DFT results

1. an O vacancy with 2 La in place of 2 Hf beside it near the interface of amorphous HfO2 on monolayer MoS2, 1.1 Å into the amorphous HfO2 from interface 1: HISS (remark: one site in one model; the defect moves or rebonds away from this site; a lower structure may be missing; a nearby site is lower; a lower state of another sort isn't counted; a hybrid's energy for a metal is a doubtful reference; not checked against measurements) passivation reaction energy (negative if exothermic) exchanging atoms with double hcp La and hcp Hf (Fermi level at mid-gap of monolayer MoS2) 3.25 eV